Simulation summary

Task: estimate the LAK on r2SCAN+rVV10 geometries result for 2H-WSe$_{2}$ (space group P63/mmc) with Re replacing 3.12% of the W atoms (5.0×10²⁰ cm⁻³) (no SOC, bulk layered, periodic neutral dopants at the undoped r2SCAN+rVV10 lattice constants, mm2 site) (remark: not checked against measurements; another form is close in energy, and other methods may prefer it).
Answer: share of the conduction band edge on Re 6.1 % and spin splitting of the conduction band edge (minority minus majority) -0.080 eV